Calculated properties

According to DD-PBE0 on HSE06 geometries, a Cd-for-Si substitution (Cd_{Si}) in zinc-blende SiGe (an ordered alloy, charge 0, spin 1, about C3v symmetry, nucleus: Ge with 3 Si at 2.36 to 2.38 Å and 1 Cd at 2.60 Å, with the most spin, mean of 3 alike) (remark: the ground state is unsure; probably depends on the cell's size; the isotropic part lacks core polarization) has an a_iso(⁷³Ge) of -8.19 MHz and a uniaxial part (A∥ − A_iso)/2 of the Ge-73 hyperfine tensor of -5.23 MHz. At the r2SCAN+rVV10//rev-vdW-DF2 level, the surface reaction SiH3N(CH3)2(a) → N(CH3)2(a) + SiH3(a) on Si-terminated Mo3Si(110) with I preadsorbed at 5.9 atoms nm⁻² (supercell area of 1.35 nm²) (remark: the same calculation in rev-vdW-DF2 missed its lab check on clean surfaces' barriers; the layer rearranges into a higher form than its reference, and a lower one may exist) shows a transition-state energy relative to the adsorbed reactant of 2.40 eV and a transition-state energy relative to the gas-phase reactant of 1.99 eV.